DFT results

Au₃Hg (space group R3̄m) by DFT (r2SCAN) => E_f 0.06 eV per atom; vs lab value: Au3Hg (phase not stated): formation enthalpy = -2.5 kJ/mol
ZrTi2Fe3 (space group P63/mmc) by DFT (r2SCAN) => magnetization M 0.67 μB per atom
IrSn (space group C2/m) by DFT-PBE => E_f -0.16 eV per atom
BaGe₂S₅ (space group Cm) by DFT (r2SCAN) => density 3.68 g/cm^3, E_compound − E_competing phases 40 meV atom⁻¹, atomization energy per atom 4.03 eV per atom; vs lab value: BaGe2S5 (cubic, Fd-3m): density = 3.48 g/cm³
Sr2TaMoO6 (space group I4/m) by r2SCAN+U => site magnetic moment (max.) 1.66 Bohr magnetons, μ0M 0.00 T, min(E_non-FM) − EFM -46.5 meV per magnetic atom
Rb₂NaGaAs₂ (space group Ibam) by HSEsol => calculated minimum direct band gap 1.54 eV, density 4.01 g/cm^3, E_compound − E_competing phases -72 meV atom⁻¹
PbSnO2 (space group Pmma), gap: HSE06, wavelength: 808, thickness: 500 by r2SCAN+rVV10 => calculated Kane energy EP of the lowest direct interband transition 0.56 eV
Na₃FeO₂ (space group Imm2) by DFT (r2SCAN) => E_f -1.19 eV per atom
LiCuO₂ (space group C2/m) by HSE06+D3 => average volume per atom 8.8 Å³/atom
Cs2LaIO6 (space group P63mc) by r2SCAN+rVV10 => average volume per atom 18.5 Å³/atom
Li₁₂C₂O₅ (space group Pmmm) by DFT (r2SCAN) => E_f -1.49 eV per atom
KNaPt₃Cu (space group R3m) by DFT (r2SCAN) => magnetization M 0.00 μB per atom
La₃Ge₅ (space group Fdd2) by r2SCAN+rVV10 => average volume per atom 24.8 Å³/atom
Cu₂MnO₅ (space group Cc) by r2SCAN+U => site magnetic moment (max.) 2.38 Bohr magnetons, μ0M 0.00 T, min(E_non-FM) − EFM -39.6 meV per magnetic atom
SrCu₂Sb₂ (space group P4/nmm) by DFT-PBE => average volume per atom 23.0 Å³/atom
Sr₂ZrGeO₆ (space group P6₃/mmc) by DFT (r2SCAN) => magnetization M 0.00 μB per atom